With PBEsol on HSE06 geometries, we obtain for the Hf_Al–H_i center in wurtzite AlN (charge +1, spin 1/2, about Cs symmetry, nucleus: Al with 4 N at 1.88 to 1.90 Å, 3.63 Å from the atom with the most spin) (remark: this charge is never the stable one; the isotropic part lacks core polarization) a ²⁷Al Fermi contact coupling A_iso of 10.9 MHz and a ²⁷Al anisotropic hyperfine constant b (A∥ = a + 2b) of 0.86 MHz. With DD-PBE0 on HSE06 geometries, we obtain for C on O's site next to Zr on Al's site in alpha-Al2O3 in R-3c (charge 0, spin 1/2, about C1 symmetry, nucleus: Al with 5 O at 1.83 to 2.07 Å and 1 C at 1.94 Å, 1.94 Å from the atom with the most spin) (remark: the isotropic part lacks core polarization) a ²⁷Al Fermi contact coupling A_iso of -27.9 MHz and a ²⁷Al anisotropic hyperfine constant b (A∥ = a + 2b) of 2.39 MHz.